Compound	Space group	Case	Theory	Remark	Result
orthorhombic NiTeO4	Imma, No. 74	-	DFT-HSE06	not the ground state	calculated max. energy gap near EF 2.559 eV; calculated energy of the lowest unoccupied state relative to the highest occupied state 2.559 eV; largest local spin magnetic moment μ_spin 1.729 μ_B
UAsS	P4/nmm	(100) surface, 3.8 Å film	HISS	doubtful: this k-mesh is coarse for a metal	WF 5.6 eV